Calculated properties

K1 La1 O3 Pd1(001) surface [C2/m] by DFT-r2SCAN → γ_surf 0.5 J/m2
Cu2 Pd3(103) surface [P4/mmm] by DFT-r2SCAN → γ_surf 1.7 J/m2
Co1 Sn1 [P6₃/mmc] by DFT-r2SCAN → density ρ 8.53 g cm⁻³, formation energy with respect to competing phases 86 meV per atom, cohesive energy (E_coh) 3.91 eV atom⁻¹, Fermi-level density of states 0.51 per eV per atom
Ag16Ge7SiO24 [P1] by a calculation of effective masses (r²SCAN on HSE06's structure, without spin-orbit coupling) → depth of the highest opposite-spin valence state below the valence band maximum 0.00 eV